Calculated properties

When La$_{3}$YRu$_{2}$ (space group C2/m) is calculated with r2SCAN, the lightness (L*) is 74, the CIELAB a* is 1, the CIELAB yellow-blue coordinate b* is -1 and the C* (CIELAB color) is 1.
When CaAu$_{2}$ZnGa$_{2}$ (space group P$\bar{3}$m1) is calculated with r2SCAN, the lightness (L*) is 85, the CIELAB a* is -3, the CIELAB yellow-blue coordinate b* is 8 and the C* (CIELAB color) is 9.
We ran r2SCAN on Ti$_{2}$RhPdAl$_{2}$ (space group P$\bar{6}$m2) and found that its lightness (L*) is 81, its CIELAB a* is 1, its CIELAB yellow-blue coordinate b* is 2 and its C* (CIELAB color) is 2.
When Li6Eu2P5 (space group I4/mmm) is calculated with r2SCAN, the lightness (L*) is 59, the CIELAB a* is 0.00, the CIELAB yellow-blue coordinate b* is -8 and the C* (CIELAB color) is 8.
We ran r2SCAN on AgSeS (space group P2/m) and found that its lightness (L*) is 42, its CIELAB a* is 14, its CIELAB yellow-blue coordinate b* is -5 and its C* (CIELAB color) is 15.
We ran r2SCAN on HfTaFeCo (space group F$\bar{4}$3m) and found that its lightness (L*) is 77, its CIELAB a* is 0.00, its CIELAB yellow-blue coordinate b* is 1 and its C* (CIELAB color) is 1.
We ran r2SCAN on Zr$_{4}$WZn$_{3}$ (space group P4/mmm) and found that its lightness (L*) is 77, its CIELAB a* is 1, its CIELAB yellow-blue coordinate b* is 0.00 and its C* (CIELAB color) is 1.
When Ba$_{3}$Pd$_{2}$Sn$_{3}$ (space group Cmcm) is calculated with r2SCAN, the lightness (L*) is 73, the CIELAB a* is 2, the CIELAB yellow-blue coordinate b* is 0.00 and the C* (CIELAB color) is 2.
When Fe$_{2}$CrAl (space group P4mm) is calculated with r2SCAN, the lightness (L*) is 80, the CIELAB a* is 1, the CIELAB yellow-blue coordinate b* is 4 and the C* (CIELAB color) is 4.
We ran r2SCAN+rVV10 on Ba$_{2}$CaPd$_{3}$Bi$_{4}$ (space group P$\bar{4}$m2) and found that its lightness (L*) is 65, its CIELAB a* is 4, its CIELAB yellow-blue coordinate b* is -5 and its C* (CIELAB color) is 7.
We ran r2SCAN on La$_{5}$Pd$_{5}$Zn$_{2}$ (space group C2/m) and found that its lightness (L*) is 75, its CIELAB a* is 5, its CIELAB yellow-blue coordinate b* is 7 and its C* (CIELAB color) is 9.
When Mg$_{2}$Cu (space group Fddd) is calculated with r2SCAN, the lightness (L*) is 95, the CIELAB a* is -1, the CIELAB yellow-blue coordinate b* is 3 and the C* (CIELAB color) is 4.
We ran r2SCAN on SrCa$_{3}$Zn$_{4}$ (space group P4/mmm) and found that its lightness (L*) is 80, its CIELAB a* is -5, its CIELAB yellow-blue coordinate b* is -1 and its C* (CIELAB color) is 5.
When CoPtZn$_{2}$ (space group Fm$\bar{3}$m) is calculated with r2SCAN, the lightness (L*) is 84, the CIELAB a* is 3, the CIELAB yellow-blue coordinate b* is 4 and the C* (CIELAB color) is 5.
We ran r2SCAN on Y3Pd8Cu (space group R3m) and found that its lightness (L*) is 80, its CIELAB a* is -2, its CIELAB yellow-blue coordinate b* is 1 and its C* (CIELAB color) is 3.
We ran r2SCAN on W$_{3}$Al$_{2}$GeSi$_{3}$ (space group C2) and found that its lightness (L*) is 75, its CIELAB a* is -2, its CIELAB yellow-blue coordinate b* is 2 and its C* (CIELAB color) is 3.
We ran r2SCAN on Hf$_{2}$PdCu$_{3}$ (space group P4mm) and found that its lightness (L*) is 75, its CIELAB a* is -1, its CIELAB yellow-blue coordinate b* is 2 and its C* (CIELAB color) is 2.
When Sr$_{3}$Pd$_{4}$Bi$_{4}$ (space group Immm) is calculated with r2SCAN+rVV10, the lightness (L*) is 71, the CIELAB a* is 3, the CIELAB yellow-blue coordinate b* is 8 and the C* (CIELAB color) is 8.
We ran r2SCAN on Au$_{6}$Zn$_{2}$In (space group C2/m) and found that its lightness (L*) is 93, its CIELAB a* is -1, its CIELAB yellow-blue coordinate b* is 7 and its C* (CIELAB color) is 7.
When Hf$_{4}$Ni$_{3}$Ir (space group Pm) is calculated with r2SCAN, the lightness (L*) is 78, the CIELAB a* is -2, the CIELAB yellow-blue coordinate b* is 4 and the C* (CIELAB color) is 5.
We ran r2SCAN on MgRhAs (space group P4/nmm) and found that its lightness (L*) is 65, its CIELAB a* is 8, its CIELAB yellow-blue coordinate b* is -2 and its C* (CIELAB color) is 9.
We ran r2SCAN on PdPt$_{3}$Ge$_{2}$ (space group Pmc2$_{1}$) and found that its lightness (L*) is 78, its CIELAB a* is 0.00, its CIELAB yellow-blue coordinate b* is 4 and its C* (CIELAB color) is 4.
When C14 Laves phase Na$_{2}$Ba (space group P6$_{3}$/mmc) is calculated with r2SCAN, the lightness (L*) is 89, the CIELAB a* is -3, the CIELAB yellow-blue coordinate b* is 9 and the C* (CIELAB color) is 9.
We ran r2SCAN on La$_{2}$NiPtC (space group P4/mmm) and found that its lightness (L*) is 75, its CIELAB a* is -2, its CIELAB yellow-blue coordinate b* is 5 and its C* (CIELAB color) is 5.